{"compound": "Cu2HgSnS4", "space_group": "I-42m", "system": "Ni substituting for Cu, 1 in 8", "method": "DFT (PBEsol)", "remark": "doubtful: the moment doesn't fit the electron count, so bands are partly filled on this k-mesh", "calculated energy separation between the highest filled and lowest empty states [eV]": 0.000}
{"compound": "I2La2O8SbY3", "space_group": "I4mm, tetragonal", "method": "hybrid DFT (HSE06)", "ΔE_f [eV per atom]": -3.0}
{"compound": "(101) Fe4GaTi5 surface", "space_group": "P4/mmm, tetragonal", "system": "5.7 Å thin film", "method": "DFT (r2SCAN)", "density of states within about 0.2 eV of the Fermi energy [states/eV per atom]": 0.835}
{"compound": "MoSe3TaTe", "space_group": "Cm, monoclinic", "system": "free-standing 2D crystal, 1L", "method": "r²SCAN+rVV10", "E_vac − E_CBM [eV]": 5.1}
{"compound": "Ga4PtRh3Sr2", "space_group": "P-4m2, tetragonal", "system": "Pt(Ga)[0] center (site 2 of 3), cell size N_atoms = 30", "method": "r²SCAN+rVV10", "density of states within about 0.4 eV of the Fermi energy [states/eV per atom]": 0.404}
{"compound": "(110) Nb10Ta surface", "space_group": "C2/m, monoclinic", "system": "9.6 Å thin film", "method": "HSE12s", "calculated band-gap energy [eV]": 0.0}
{"compound": "CCaFe", "space_group": "P4/nmm, tetragonal", "method": "DFT (r2SCAN)", "density of states within about 0.2 eV of the Fermi energy [states/eV per atom]": 0.552}
{"compound": "HP2-silicon disulfide", "system": "Co(Si) center (site 3 of 3), 1-in-12 replacement", "method": "DFT (r2SCAN)", "net spin magnetization integrated over the cell [μB]": 3, "maximum local spin moment [μB]": 2.065}
{"compound": "Co3FeLa4N4Sn4", "space_group": "I-42m, tetragonal", "method": "PBEsol+DMFT", "maximum dynamically screened moment of a d shell in the paramagnetic state [μB]": 2.128, "maximum equal-time d-shell moment [μB]": 2.435}
{"compound": "C5Mo2Si2Ti", "space_group": "R3m, rhombohedral", "system": "V(Mo)[0] center (site 2 of 2), cell size N_atoms = 40", "method": "GAM", "density of states within about 0.4 eV of the Fermi energy [states/eV per atom]": 0.340}
{"compound": "AlInMg4Pt2", "space_group": "P-6m2, hexagonal", "method": "DFT (PBEsol)", "density of states within about 0.4 eV of the Fermi energy [states/eV per atom]": 0.296}
{"compound": "BaPt2Sc2", "space_group": "I4/mmm, tetragonal", "system": "V(Sc)[0] center, cell size N_atoms = 25", "method": "DFT (r2SCAN)", "density of states within about 0.4 eV of the Fermi energy [states/eV per atom]": 0.662}
{"compound": "Mn2S6Sn", "space_group": "C2/m, monoclinic", "method": "hybrid DFT (HSE06)", "net spin moment [μB/atom]": 0.7}
{"compound": "(11-20) As4Hf3Ti surface", "space_group": "P3m1, trigonal", "system": "9.3 Å thin film", "method": "DFT (PBEsol)", "vacuum work function [eV]": 4.1}
{"compound": "modified-fluorite ruthenium dioxide", "method": "HSE03", "density of states within about 0.4 eV of the Fermi energy [states/eV per atom]": 0.319}
{"compound": "CdClI", "space_group": "P21/m, monoclinic", "system": "free-standing 2D crystal, 3-layer slab", "method": "HSE06+D3", "E_vac − E_CBM [eV]": 3.4}
{"compound": "Fe2Pt", "space_group": "Pnma, orthorhombic", "system": "V(Pt)[0] center, 24-site supercell, μ_Fe at the Fe-rich limit", "method": "r²SCAN+rVV10", "remark": "doubtful: it includes the strain energy of another functional's geometry", "E_form [eV]": 2.2}
{"compound": "Hf2Zr2CN", "space_group": "C2", "method": "DFT (PBEsol)", "density of states within about 0.4 eV of the Fermi energy [states/eV per atom]": 0.534, "alloy formation enthalpy from the I-4m2 parent compounds Zr4CN and Hf4CN [meV per atom]": 1.900}
{"compound": "NbSe2", "space_group": "P63/mmc", "system": "Mn substituting for Nb (site 2 of 2), 1 in 12", "method": "r²SCAN+rVV10", "density of states within about 0.4 eV of the Fermi energy [states/eV per atom]": 0.496, "spin polarization near the Fermi level [%]": -11.98, "net spin magnetization integrated over the cell [μB]": 0.789, "maximum local spin moment [μB]": 2.720}
{"compound": "MnPd10", "space_group": "C2/m", "method": "DFT (r2SCAN)", "remark": "doubtful", "V/N [A^3/atom]": 15}
{"compound": "CGe15", "space_group": "P1, triclinic", "method": "SOGGA11", "density of states within about 0.4 eV of the Fermi energy [states/eV per atom]": 0.096}
{"compound": "(010) AsNa2Tl surface", "space_group": "P21/m, monoclinic", "system": "9.1 Å thin film", "method": "HISS+SOC", "E_vac − E_VBM [eV]": 3.6}
{"compound": "Au5Ta", "space_group": "C2/m, monoclinic", "method": "DFT (r2SCAN)", "V/N [A^3/atom]": 18}
{"compound": "Cl6NbRb2", "space_group": "Fm-3m, cubic", "system": "I(Cl) center, 1-in-24 replacement", "method": "SevenNet-l3i5 (machine-learned potential)", "substitutional energy [eV]": 1.0}
{"compound": "Y2Hf2N3", "space_group": "C2/m", "system": "(001) surface, 16.4 Å film", "method": "DFT (r2SCAN)", "γ_surf [J/m²]": 1.8}
{"compound": "(11-20) AgPt2Sc4Zn surface", "space_group": "R-3m, rhombohedral", "system": "4.7 Å thin film", "method": "AM05", "vacuum work function [eV]": 2.9}
{"compound": "SiY3", "space_group": "Pnma, orthorhombic", "system": "V(Si)[0] center, cell size N_atoms = 32", "method": "DFT (PBEsol)", "density of states within about 0.4 eV of the Fermi energy [states/eV per atom]": 1.282}
{"compound": "(001) BiMg6Sn5 surface", "space_group": "Immm, orthorhombic", "system": "14.5 Å thin film", "method": "hybrid DFT (HSE06)", "calculated band-gap energy [eV]": 0.0}
{"compound": "AsHf2Mg2Sb", "space_group": "Cmcm, orthorhombic", "method": "PET-OMat-S (machine-learned potential)", "ΔE_f [eV per atom]": -0.4}
{"compound": "Nb6Zn7", "space_group": "R-3m", "system": "In substituting for Zn (6-fold site), 1 in 28", "method": "OFR2", "density of states within about 0.4 eV of the Fermi energy [states/eV per atom]": 0.629}
{"compound": "(11-20) Ag2BaIn4Rh surface", "space_group": "R-3m, rhombohedral", "system": "11.5 Å thin film", "method": "r²SCAN+SOC", "remark": "doubtful", "density of states within about 0.2 eV of the Fermi energy [states/eV per atom]": 0.391}
{"compound": "Ge2MgRu2", "space_group": "I4/mmm, tetragonal", "system": "Pb(Mg) center, 1-in-5 replacement", "method": "DFT (PBEsol)", "substitutional energy [eV]": 1.3}